Simulation summary

Q: What does r²SCAN on HSE06 geometries give for Cd on Ga's site next to Fe on Ga's site in wurtzite GaN (P63mc) (charge 0, spin 2, about C1 symmetry, nucleus: Ga with 4 N at 1.93 to 1.98 Å, 3.18 Å from the atom with the most spin)?
A: The quadrupole coupling eQVzz/h of ⁶⁹Ga is 12.8 MHz and the net spin on the atom (in its Voronoi cell) is 0.012 electrons.